Calculated properties

With WC, we obtain for RuNb4 (1 1 0) [C2/m] (d_slab = 12.7 Å) (remark: doubtful: it includes the strain energy of another functional's geometry) a surface energy of 2.90 J/m2.